compound; space group; system; method; remark; lattice thermal conductivity at 300 K with defect scattering from force-constant changes only [W/(m K)]
4H-SiC; P63mc; Re on C's site, 4H polytype, quasi-cubic (k) C site, charge +3, Re relaxed off the site, no free-carrier scattering, 1e20 defects/cm³, averaged over directions; PBEsol (partly with r2SCAN force constants) + T-matrix and Boltzmann transport; "the same calculation in r2SCAN missed its lab check on dopants that give free carriers; the defect's scattering is probably a little low; from a small supercell, whose images affect the defect strongly"; 195